Computed values

| crystal | symmetry | method | result |
|---|---|---|---|
| NiP2S6 | C2 | r2SCAN+rVV10 | E_form -0.2 eV atom⁻¹ |
| CrV | Pm-3m | DFT (r2SCAN) | bulk elastic modulus 136 GPa |